First-principles data

r2SCAN meta-GGA predicts that VTaNbC3 in C2 has an average volume per atom of 10.5 Å^3/atom.

r2SCAN meta-GGA gives YAsO3 in R3m a static dielectric constant ε0 of 7.0.

HSE06+D3(BJ) gives ScSb3SeTe5 in Pm an average volume per atom of 29.1 Å^3/atom.

GAM gives Ra2YMoO6 in Fm-3m an average volume per atom of 15.8 Å^3/atom.